(110)-oriented WMoSi4 surface [Cmme, #67], slab thickness = 7.9 Å | DFT-PBE | density of electronic states g(E) within roughly 0.2 eV on either side of the Fermi level 0.438 states/eV per atom
cobalt, thin (111)-oriented layer, roughly 8 Å in thickness, outermost Co sites occupied by Pt | DFT-PBE | density of electronic states g(E) within roughly 0.2 eV on either side of the Fermi level 0.898 states/eV per atom | DOS spin polarization near E_F -54.33 % | largest on-site spin moment 1.783 μ_B
eta2-AlCu [C2/m, #12], neutral aluminum antisite on the copper site (site 1 of 3), calculated in a cell of 30 atoms | DFT-PBE | density of electronic states g(E) within roughly 0.4 eV on either side of the Fermi level 0.234 states/eV per atom
InGaScAlO6 [Cm, #8] | MACE-MPA-0 (machine-learned potential) | bulk elastic modulus 139 GPa
SrAl4 [I4/mmm, #139], yttrium dopant on a strontium site, 1 out of 5 | DFT-PBEsol | substitution energy 0.2 eV
BiSb3Se3Te3 [Pm, #6], neutral selenium antisite on the tellurium site (next to 2 Bi and 1 Sb), calculated in a cell of 40 atoms | HSE06@PBE | calculated maximum gap around the Fermi energy 0.403 eV | calculated HOMO-LUMO gap 0.403 eV
(110)-oriented PtPdZn2 surface [Pmmm, #47], slab thickness = 4.4 Å | DFT-PBE | density of electronic states g(E) within roughly 0.2 eV on either side of the Fermi level 0.278 states/eV per atom
Ge2Bi2Te5 [Cm, #8] | DFT-PBEsol | calculated energy gap 0.2 eV
In3Ga3S2Se4 [Cm, #8], free-standing 2D crystal, 1 monolayer | PBE+D3(BJ) | cleaving energy 0.3 J m-2
niggliite (PtSn), (10-10) facet, slab thickness = 7.1 Å | DFT-PBEsol | surface energy σ 1.1 J m-2
(010)-oriented cobalt tetraboride surface [Pnnm, #58], slab thickness = 8.0 Å | DFT-PBE (remark: doubtful: it includes the strain energy of another functional's geometry) | surface energy σ 3.3 J m-2
Ga4SeS3 [Cm], sheet, 1 layer | PBEsol+D3(BJ) (remark: doubtful) | ionization potential (IP) 6.0 eV
manganese selenite [Pnma, #62] | DFT (LDA) (remark: not the ground state) | magnetic moment 1.0 Bohr magnetons per atom
(110)-oriented rubidium bromide surface [Pm-3m, #221], slab thickness = 11.2 Å | PET-MAD-S 1.6 (machine-learned potential) | surface energy σ 0.2 J m-2
4H-tin disulfide [P63mc, #186] | PET-MAD-S 1.6+D3(BJ) (machine-learned potential) | volume per atom 23 Å³/atom
Ta2PbSiGe4 [P-42m, #111] | DFT (r2SCAN) | calculated energy gap 0.0 eV
IrCoAl2 [Fm-3m], (110) surface, 4.1 Å film | RPBE (remark: doubtful: it includes the strain energy of another functional's geometry) | surface energy σ 2.1 J m-2
Pt [Fm-3m] | SCAN | density of electronic states g(E) within roughly 0.4 eV on either side of the Fermi level 1.462 states/eV per atom
vacancy-ordered double perovskite cesium tin(IV) iodide, neutral tin antisite on the iodine site, calculated in a cell of 36 atoms | hybrid DFT (HSE06) | largest on-site spin moment 0.115 μ_B
TiV3Co3PdSi4 [Pm] | DFT-PBEsol | theoretical density 6.668 g/cm^3 | average nearest-neighbor distance ⟨d_NN⟩ 2.333 Å | a-axis length 6.003 Å | length of lattice vector b 3.567 Å | lattice parameter c 6.937 Å | angle β between the conventional lattice vectors a and c 91.16 degrees
(001)-oriented TiW2 surface [Fmmm, #69], slab thickness = 20.0 Å | DFT-PBEsol | density of electronic states g(E) within roughly 0.2 eV on either side of the Fermi level 0.997 states/eV per atom
(100)-oriented Ag2CuSn surface [Pmn21, #31], slab thickness = 4.6 Å | vdW-DF (remark: doubtful) | density of electronic states g(E) within roughly 0.2 eV on either side of the Fermi level 0.499 states/eV per atom
(100)-oriented Al2GaPAs2 surface [Imm2, #44], slab thickness = 5.9 Å | HSE06@PBE | calculated E_g (direct) 1.250 eV
WMo2C3 [P-6m2, #187], chromium dopant on a molybdenum site, 1 out of 8 | DFT-PBEsol | substitution energy 0.7 eV